Simulation summary

Task: estimate the vdW-DF-C09 result for the (11-20) surface of Y2In (P63/mmc) (10.6 Å film).
Answer: γ_surf 1.26 J/m²

Q: What does DFT (LDA) give for the epsilon-Au₃In(100) surface (7.0 Å film)?
A: The γ_surf is 0.97 J/m².

Task: estimate the DFT (PBE) result for the HfTiGeSi₃(100) surface (C2) (4.3 Å film) (remark: doubtful: it includes the strain energy of another functional's geometry).
Answer: γ_surf 1.45 J/m²

Task: estimate the DFT (PBEsol) result for the C54 TiSi₂(110) surface (8.2 Å film).
Answer: γ_surf 2.47 J/m²

Task: estimate the DFT (r2SCAN) result for the Mg₅Zn₂O₇(001) surface (C2/m) (13.2 Å film).
Answer: γ_surf 1.60 J/m²

Task: estimate the MACE-MPA-0 (machine-learned potential) result for the Sr₂CuO₄(001) surface (I4/mmm) (12.4 Å film).
Answer: γ_surf 0.50 J/m²

Q: What does DFT (PBE) give for the B2 NiAl(110) surface (18.2 Å film) (remark: doubtful: it includes the strain energy of another functional's geometry)?
A: The γ_surf is 1.52 J/m².

Task: estimate the DFT (PBEsol) result for the CoPtCu(11-20) surface (P3m1) (4.0 Å film).
Answer: γ_surf 2.24 J/m²

Task: estimate the DFT (r2SCAN) result for the Ca₂N(11-20) surface (R-3m) (5.3 Å film) (remark: doubtful: it includes the strain energy of another functional's geometry).
Answer: γ_surf 1.01 J/m²

Task: estimate the MACE-MPA-0 (machine-learned potential) result for the (110) surface of LaZn2 (Imma) (9.8 Å film).
Answer: γ_surf 1.01 J/m²

Q: What does PW91 give for the Cd₂HgS₂Te(11-20) surface (P3m1) (4.3 Å film) (remark: doubtful: it includes the strain energy of another functional's geometry)?
A: The γ_surf is 0.15 J/m².

Q: What does CHGNet 0.3.0 (machine-learned potential) give for the MgZnSe₂(10-10) surface (P6₃mc) (3.6 Å film)?
A: The γ_surf is 0.25 J/m².